Rh3Ga in I4/mmm | the RPA on a reaction (on r²SCAN's orbitals) | RPA energy of decomposition with loss of solid Ga 1.43 eV per Ga atom
Rh5Ga2As in Pbam | the RPA on a reaction (on r²SCAN's orbitals) | RPA energy of decomposition with loss of solid Ga 1.52 eV per Ga atom